Simulation summary

formula; case; functional; remark; result
2H-phase MoTe2 (P63/mmc) with 2.08% N-for-Te substitution (dopant concentration 5.4×10²⁰ cm⁻³); charge-neutral periodic doped supercell of the layered bulk, at the pristine r2SCAN+rVV10 lattice parameters; r²SCAN+rVV10; not checked against measurements; "mean linear lattice strain if the cell were freed -0.229 %; lattice strain along c if the cell were freed -0.002 %; lattice strain perpendicular to c if the cell were freed -0.343 %; linear lattice strain per dopant density -4.24 Å³; calculated change in the band gap from the dopants' lattice strain alone 0.009 eV"
2H-phase MoTe2 (P63/mmc) with 1% Br-for-Te substitution (dopant concentration 2.6×10²⁰ cm⁻³); bulk layered crystal, periodic array of neutral dopants, at the undoped r2SCAN+rVV10 lattice, site symmetry m; r²SCAN+rVV10; "not checked against measurements; another form is close in energy, and other methods may prefer it"; "mean linear lattice strain if the cell were freed -0.009 %; lattice strain along c if the cell were freed -0.045 %; lattice strain perpendicular to c if the cell were freed 0.009 %; linear lattice strain per dopant density -0.34 Å³; calculated change in the band gap from the dopants' lattice strain alone -0.003 eV"
InAlP2 (P-4m2) with Be on 12.5% of the In sites (1.4×10²¹ cm⁻³); ordered alloy, periodic array of neutral dopants, at the undoped r2SCAN lattice; DFT (r2SCAN); not checked against measurements; "mean linear lattice strain if the cell were freed -0.961 %; lattice strain along c if the cell were freed -0.754 %; lattice strain perpendicular to c if the cell were freed -1.064 %; linear lattice strain per dopant density -7.06 Å³; calculated change in the band gap from the dopants' lattice strain alone -0.061 eV"
SiGe (space group F-43m) doped with Mg to 1.5×10²¹ cm⁻³ (6.25% substitution of Ge); atomically ordered alloy, neutral dopants on a regular lattice, r2SCAN cell of the dopant-free crystal; DFT (r2SCAN); not checked against measurements; "mean linear lattice strain if the cell were freed 0.507 %; linear lattice strain per dopant density 3.46 Å³; calculated change in the band gap from the dopants' lattice strain alone 0.023 eV"
GaSb (space group F-43m) doped with Be to 1.1×10²¹ cm⁻³ (6.25% substitution of Ga); periodically repeated neutral impurities, r2SCAN+rVV10 lattice of the pure host; DFT (r2SCAN); -; "mean linear lattice strain if the cell were freed -0.563 %; linear lattice strain per dopant density -5.12 Å³"
InGaZnO4 (R3m) with [I_O] = 7.7×10²⁰ cm⁻³ (1.56% of all O sites); crystal with Ga and Zn in separate layers, periodic array of neutral dopants, site beside 1 Ga and 3 Zn, at the undoped r2SCAN lattice; DFT (r2SCAN); not checked against measurements; "mean linear lattice strain if the cell were freed 0.625 %; lattice strain along c if the cell were freed 1.218 %; lattice strain perpendicular to c if the cell were freed 0.328 %; linear lattice strain per dopant density 8.15 Å³; calculated change in the band gap from the dopants' lattice strain alone -0.087 eV"
2H-phase WSe2 (P63/mmc) with 2.08% O-for-Se substitution (dopant concentration 6.7×10²⁰ cm⁻³); charge-neutral periodic doped supercell of the layered bulk, at the pristine r2SCAN+rVV10 lattice parameters; r²SCAN+rVV10; not checked against measurements; "mean linear lattice strain if the cell were freed -0.189 %; lattice strain along c if the cell were freed 0.180 %; lattice strain perpendicular to c if the cell were freed -0.373 %; linear lattice strain per dopant density -2.81 Å³; calculated change in the band gap from the dopants' lattice strain alone 0.012 eV"
F-43m ZnTe containing 2.8×10²⁰ cm⁻³ of Na_Zn defects (1.56% of Zn sites); periodically repeated neutral impurities, r2SCAN+rVV10 lattice of the pure host; DFT (r2SCAN); not checked against measurements; "mean linear lattice strain if the cell were freed 0.137 %; linear lattice strain per dopant density 4.93 Å³; calculated change in the band gap from the dopants' lattice strain alone -0.021 eV"
Zn2SnO4 (P4122) doped to 1.5×10²¹ cm⁻³ with Hf on the Sn sublattice (12.5% of sites); neutral dopants arranged periodically, cell fixed to the undoped r2SCAN cell; DFT (r2SCAN); not checked against measurements; "mean linear lattice strain if the cell were freed 0.025 %; lattice strain along c if the cell were freed -0.017 %; lattice strain perpendicular to c if the cell were freed 0.046 %; linear lattice strain per dopant density 0.16 Å³; calculated change in the band gap from the dopants' lattice strain alone -0.002 eV"
heavily Sn-doped GaN (P6₃mc) at a doping level of 6.1×10²⁰ cm⁻³ (1.39% of N replaced); neutral dopants arranged periodically, cell fixed to the undoped r2SCAN cell; DFT (r2SCAN); not checked against measurements; "mean linear lattice strain if the cell were freed 0.498 %; lattice strain along c if the cell were freed 0.637 %; lattice strain perpendicular to c if the cell were freed 0.429 %; linear lattice strain per dopant density 8.16 Å³; calculated change in the band gap from the dopants' lattice strain alone -0.107 eV"
oxygen-doped c-BN (F-43m) (O on 3.12% of N sites, 2.7×10²¹ O atoms per cm³); neutral dopants arranged periodically, cell fixed to the undoped r2SCAN cell; DFT (r2SCAN); not checked against measurements; "mean linear lattice strain if the cell were freed 0.101 %; linear lattice strain per dopant density 0.38 Å³; calculated change in the band gap from the dopants' lattice strain alone -0.004 eV"
thallium-doped R3m InGaZnO4 with a dopant concentration of 1.4×10²¹ cm⁻³ (11.1% of the zinc sites); crystal with layered Ga/Zn ordering, ordered array of neutral dopants, undoped r2SCAN cell; DFT (r2SCAN); not checked against measurements; "mean linear lattice strain if the cell were freed 0.596 %; lattice strain along c if the cell were freed 1.107 %; lattice strain perpendicular to c if the cell were freed 0.340 %; linear lattice strain per dopant density 4.37 Å³; calculated change in the band gap from the dopants' lattice strain alone -0.082 eV"
F-43m GaAs containing 6.9×10²⁰ cm⁻³ of Ti_Ga defects (3.12% of Ga sites); periodically repeated neutral impurity with -42m point symmetry, at the pure host's r2SCAN lattice constants; DFT (r2SCAN); another form is close in energy, and other methods may prefer it; "mean linear lattice strain if the cell were freed 0.142 %; linear lattice strain per dopant density 2.07 Å³"
GaSb (F-43m) with Mg on 3.12% of the Ga sites (5.5×10²⁰ cm⁻³); periodic array of neutral dopants, at the undoped r2SCAN+rVV10 lattice; DFT (r2SCAN); -; "mean linear lattice strain if the cell were freed 0.142 %; linear lattice strain per dopant density 2.59 Å³"
F-43m AlP containing 3.8×10²⁰ cm⁻³ of Cd_Al defects (1.56% of Al sites); neutral dopants arranged periodically, cell fixed to the undoped r2SCAN cell; DFT (r2SCAN); not checked against measurements; "mean linear lattice strain if the cell were freed 0.109 %; linear lattice strain per dopant density 2.86 Å³; calculated change in the band gap from the dopants' lattice strain alone 0.006 eV"
InGaZnO4 (R3m) with La on 11.1% of the In sites (1.4×10²¹ cm⁻³); crystal with Ga and Zn in separate layers, periodic array of neutral dopants, at the undoped r2SCAN lattice; DFT (r2SCAN); not checked against measurements; "mean linear lattice strain if the cell were freed 0.480 %; lattice strain along c if the cell were freed -0.240 %; lattice strain perpendicular to c if the cell were freed 0.840 %; linear lattice strain per dopant density 3.52 Å³; calculated change in the band gap from the dopants' lattice strain alone -0.037 eV"
BAs (F-43m) with Si on 3.12% of the B sites (1.1×10²¹ cm⁻³); periodic array of neutral dopants, at the undoped r2SCAN lattice; DFT (r2SCAN); not checked against measurements; "mean linear lattice strain if the cell were freed 0.498 %; linear lattice strain per dopant density 4.36 Å³; calculated change in the band gap from the dopants' lattice strain alone 0.016 eV"
GaSb (F-43m) with Pb on 3.12% of the Ga sites (5.5×10²⁰ cm⁻³); periodic array of neutral dopants, at the undoped r2SCAN+rVV10 lattice; DFT (r2SCAN); -; "mean linear lattice strain if the cell were freed 0.427 %; linear lattice strain per dopant density 7.78 Å³"
2H-WSe2 (P63/mmc) with Te on 6.25% of the Se sites (2.0×10²¹ cm⁻³); bulk layered crystal, periodic array of neutral dopants, at the undoped r2SCAN+rVV10 lattice; r²SCAN+rVV10; not checked against measurements; "mean linear lattice strain if the cell were freed 0.589 %; lattice strain along c if the cell were freed 0.982 %; lattice strain perpendicular to c if the cell were freed 0.392 %; linear lattice strain per dopant density 2.92 Å³; calculated change in the band gap from the dopants' lattice strain alone 0.043 eV"
I-doped wurtzite CdSe (P6₃mc) with 6.25% of the Se sites replaced by I (1.1×10²¹ cm⁻³); periodically repeated neutral impurities, r2SCAN+rVV10 lattice of the pure host; DFT (r2SCAN); not checked against measurements; "mean linear lattice strain if the cell were freed 0.935 %; lattice strain along c if the cell were freed 1.180 %; lattice strain perpendicular to c if the cell were freed 0.812 %; linear lattice strain per dopant density 8.50 Å³; calculated change in the band gap from the dopants' lattice strain alone -0.074 eV"